Hf3RuCu2 (P4/mmm) by OFR2 -> electronic DOS in a window of about ±0.2 eV centered on the Fermi energy 0.956 states/eV per atom
Rh5Ni4 (I4/mmm) by GGA-PBEsol -> electronic DOS in a window of about ±0.2 eV centered on the Fermi energy 1.755 states/eV per atom, degree of spin polarisation around E_F 0.09 %, highest spin moment of any atom 0.468 μB